Simulation summary

PBEsol run on Co2Si (space group Pnma, No. 62), random distribution of Co on the Si sublattice, 3.1 per 100 lattice sites, i.e. 9% of the Si sublattice, ferromagnetic initialization finished: d_min(Si–Si) = 2.99 Å, smallest separation between any silicon atom and its nearest cobalt neighbour = 2.25 Å, d_min(Co–Co) = 2.29 Å